Calculated properties

Q: What does binary-encounter-Bethe (BEB) theory on Hartree-Fock orbitals with an ωB97M-V threshold give for gaseous SnBr2I (name: dibromoiodotin) (remark: this method missed its lab check)?
A: The peak total electron-impact ionisation cross-section is 16.5 Å².

Q: What does HSE06 on r2SCAN+rVV10 geometries give for S-doped 2H-WSe₂ (P63/mmc, 6.25% of Se sites substituted, 2.0×10²¹ cm⁻³) (bulk layered crystal, periodic array of neutral dopants, at the undoped r2SCAN+rVV10 lattice, no spin-orbit coupling) (remark: not checked against measurements)?
A: The CB group velocity divided by that of the pristine host, corrected for supercell folding and taken at the level one electron per impurity atom would reach is 0.98, the unfolded CB spectral weight at EF assuming 1 e⁻ per dopant is 94 %, the contribution of sulfur orbitals to the conduction band at the hypothetical Fermi surface for one electron per dopant is 1.6 % and the wavefunction weight of the undoped conduction band on the replaced atom, at the nominal Fermi level for one electron per impurity atom is 2.3 %.

Q: What does RPBE//r2SCAN+rVV10 give for the reaction AsH3(g) + Cl* → AsH2* + HCl(g) (exchange with a surface group; the molecule's H atom bonds to the surface group's Cl atom, and the rest of the molecule stays on the surface) at a surface Ga atom on otherwise bare GaAs(110) (a neighbouring As bears H, 1.35 nm² cell) (remark: not checked against measurements; the barrier may be largely the molecule's release from another site)?
A: The activation energy with respect to the adsorbed reactant is 1.15 eV, the apparent activation energy (TS relative to the separated reactants) is 0.98 eV, the Ea,rev (from adsorbed products) is 0.11 eV and the max(Ej − Ei) over all states i and later states j of the reaction path, including the desorbed state is 1.15 eV.

Task: estimate the PBEsol ΔSCF on HSE06 geometries result for a Hf atom (bonded to 5 O at 1.98 to 2.26 Å and 1 Hf at 3.23 Å; 1.8 Å from the defect's centre; 1.6 Å into the monoclinic HfO2 from the interface) at an O vacancy (charge 0; 0.8 Å into the monoclinic HfO2 from the interface) in a stack of monoclinic HfO₂(001)/amorphous SiO₂ stack (remark: atoms' shifts narrowly missed their lab check; one small model of the interface; the frozen core made Hf's shifts 21% too large in test molecules).
Answer: Hf 4f BE shift vs. the same atom without the defect 0.01 eV, initial-state term of ΔEB(Hf 4f) relative to the same atom in the defect-free model 0.32 eV and contribution of final-state screening to the hafnium 4f XPS shift compared with the same atom without the defect -0.31 eV

Task: estimate the PBEsol ΔSCF on r2SCAN+rVV10 geometries result for a surface Ni atom (bonded to 6 Al and 4 Ni, and to Cl and W of the adsorbate; level with the adsorbate-free surface's top heavy atom) beside intact adsorbed WCl6 on bare (110) face of NiAl (coverage 1.08 per nm²) (remark: its lab check passed, but had no case like this; partly dissociated, with a bond stretched by over 18%; may be in another magnetic state; at best metastable, as a reacted form is lower).
Answer: Ni 2p3/2 core-level binding energy (CLBE, Fermi-level reference, aligned to one measured peak) 852.73 eV and ΔEB(Ni 2p3/2) relative to the substrate line -0.14 eV

Task: estimate the r2SCAN+rVV10 result for the reaction SiH3(NiPr2) → SiH3* + NiPr2* (dissociative adsorption) on bare rutile TiO2(110) (1.15 nm² cell) (remark: sensitive to the slab's thickness).
Answer: change in activation energy on including ZPE, with the adsorbed state as the initial state -0.03 eV, ZPE correction to the transition state energy, referenced to the separated reactants -0.02 eV, ZPE correction to the adsorption energy of the unreacted adsorbed state 0.02 eV and ZPE correction to the reaction energy, separated reactants → product -0.01 eV

Q: What does PBEsol give for the band of the antisymmetric deformation of CH3 bonded to O (mixed with the antisymmetric deformation of CH3 bonded to C; umbrella of CH3 bonded to O; 2 modes per cell) at the reacting site after the step Si-H* + Hf(MeCp)2Me(OMe) → Si-Hf(MeCp)2(OMe)* + CH4 on H-saturated Si(100)-2×1 (two H per dimer, one on each Si) (1.2 nm² cell) (remark: the product may have lower forms)?
A: The intensity-weighted ⟨ν̃_harm⟩ is 1401 cm-1.

Q: What does r2SCAN give for Oᵢ diffusion in cubic NiSi₂ in Fm-3m (remark: not checked against measurements)?
A: The 3D migration energy barrier Em without zero-point correction is 0.96 eV and the activation barrier for 3D migration including zero-point vibrational energy is 0.92 eV.

Q: What does HSE06 ΔSCF on r2SCAN+rVV10 geometries give for a C atom (bonded to 3 H and C; one of 2 alike) of intact adsorbed acetone on HfO₂(-111) (monoclinic, clean surface) (coverage 0.76 per nm²) (remark: its lab check passed, but had no case like this; a bond of the surface opens)?
A: The C 1s binding energy (referenced to the vacuum level of the adsorbate-free surface, calibrated to one measured line) is 289.53 eV.

Task: estimate the DD-PBE0 on HSE06 geometries result for Mn on Ga's site next to interstitial Li in wurtzite GaN in P63mc (charge +1, spin 2, about C1 symmetry, nucleus: Ga with 4 N at 1.88 to 2.00 Å and 1 Li at 2.33 Å, 3.39 Å from the atom with the most spin) (remark: the isotropic part lacks core polarization).
Answer: isotropic hyperfine parameter a(⁶⁹Ga) 23.1 MHz and b(⁶⁹Ga) (axial hf term, A∥ = a + 2b) 1.55 MHz

Task: estimate the LAK on r2SCAN geometries result for an O atom (bonded to 3 Ga and 1 Zn; to 2 Ga and 1 Zn without the defect; 3.47 Å from the defect) at interstitial H (charge -1; as a hydroxyl; nearest metals Zn at 2.4 Å, Ga at 2.4 Å, Ga at 2.4 Å, Zn at 2.5 Å and Ga at 2.6 Å) in amorphous GaZnO_x (Ga/Zn = 2/1) (remark: such values missed their lab check; a learned potential made the glass; metals trap two of the electrons; includes a lasting rearrangement of the glass).
Answer: ¹⁷O quadrupole coupling C_Q (eQV_zz/h) -1.70 MHz

Task: estimate the harmonic transition-state theory on rev-vdW-DF2 result for the reaction Hf(CpH)Cl2* → HfCl2* + CpH* on Hf/N-terminated HfN(100) (remark: this method missed its lab check on barriers; only an estimate, as no saddle converged).
Answer: lg(k_fwd/s⁻¹) at 200 °C 1.9, lg(k_fwd/s⁻¹) at 300 °C 3.8, lg(k_fwd/s⁻¹) at 400 °C 5.1 and log10 of the reverse rate constant in s⁻¹ at 300 °C, per site at unit coverages 8.7

Task: estimate the LAK on r2SCAN geometries result for a Ga atom (bonded to 5 O at 1.86 to 2.13 Å) (the higher in coupling of 2 such) in amorphous GaZnO_x (Ga/Zn = 5/1) (defect-free, quenched sample 8) (remark: such values missed their lab check; a learned potential made the glass).
Answer: ⁷¹Ga NMR quadrupolar coupling parameter C_Q -14.3 MHz

Q: What does optB88-vdW//rev-vdW-DF2 give for adsorbed CH₃CCHC(CH₂)O on Al-terminated Ni₂Al₃(10-11) (remark: the same calculation in rev-vdW-DF2 missed its lab check)?
A: The formation energy w.r.t. CH₄(g) + H₂O(g) + H₂(g) is 3.12 eV.

Task: estimate the RPBE result for W self-diffusion along the coincidence interface of W(110) with Al-terminated α-Al2O3(0001) (matched at 11:4 surface cells, rotated by 7.1°, Al2O3 strained by 3% and -3.4%) (remark: the same calculation in r2SCAN missed its lab check; an idealized interface; metastable, as the host can rebuild around the defect; the cell's two interfaces act on each other across the thin layer).
Answer: Em of the W self-interstitial along [-111] 2.18 eV and Em of the W self-interstitial along [1-12] 2.18 eV

Task: estimate the optB88-vdW on rev-vdW-DF2 geometries result for an ordered monolayer of the aminosilane C16H37NSi (O-H* + R-SiMe2(NMe2) → O-SiMe2R* + HNMe2, R = dodecyl) on α-quartz SiO2(10-10) with 7.6 vicinal silanols per nm² (2.55 molecules per nm², 2 per cell) (remark: not checked against measurements).
Answer: energy of reaction per attached molecule starting from the unfunctionalised substrate and the gas (negative if downhill) -1.94 eV